Calculated properties

Task: estimate the DFT-PBEsol result for CdMnSSe (Pmm2) (constrained to the CdZnSSe lattice).
Answer: magnetic moment per atom 1.23 μB/atom

Task: estimate the DFT (LDA) result for FeRu2Rh (I-4m2) (remark: not the ground state).
Answer: magnetic moment per atom 0.00 μB/atom

Q: What does r²SCAN+SOC give for Pr₂S₂Te (I4/mmm)?
A: The magnetic moment per atom is 0.80 μB/atom.

Q: What does DFT (r2SCAN) give for MnNiGe₄ (P4/mmm)?
A: The magnetic moment per atom is 0.56 μB/atom.

Q: What does optPBE-vdW give for Fe₉Co₂Pt (P4/mmm)?
A: The magnetic moment per atom is 2.24 μB/atom.

Task: estimate the DFT (LDA) result for NbRuCoAl (F-43m).
Answer: magnetic moment per atom 0.16 μB/atom

Task: estimate the DFT (r2SCAN) result for KAgMnCl₆ (P312).
Answer: magnetic moment per atom 0.33 μB/atom

Task: estimate the DFT-PBEsol result for NbMnPd₆ (P4/mmm).
Answer: magnetic moment per atom 0.57 μB/atom

Task: estimate the DFT (r2SCAN) result for FeNi₅ (Cmmm).
Answer: magnetic moment per atom 1.08 μB/atom

Task: estimate the DFT (r2SCAN) result for GdH3 (P63/mmc) (+2% biaxial strain in the (0001) plane, other dimensions held).
Answer: magnetic moment per atom 1.75 μB/atom

Q: What does DFT (r2SCAN) give for Mn13Co2 (C2/m) (at 7.5 GPa) (remark: doubtful)?
A: The magnetic moment per atom is 1.17 μB/atom.

Q: What does BEEF-vdW give for Mn₄CdGaC₂ (P6̄m2)?
A: The magnetic moment per atom is 1.06 μB/atom.